Calculated properties

Task: estimate the transition-state theory on RPBE with r2SCAN+rVV10's prefactor result for an isolated Cu adatom at an Sn-alloyed close-packed step edge on Cu(100) (Sn in alternate edge sites) (remark: the same calculation in r2SCAN+rVV10 missed its lab check on barriers; the adatom is metastable, as it's lower once it enters or rearranges the surface; the added element's arrangement is assumed).
Answer: hop-over (roll-over) step-descent rate per path at 25 °C 110 s⁻¹, hop-over (roll-over) step-descent rate per path at 100 °C 15000 s⁻¹, hop-over (roll-over) step-descent rate per path at 250 °C 4.2e+06 s⁻¹ and hop-over (roll-over) step-descent rate per path at 400 °C 9.4e+07 s⁻¹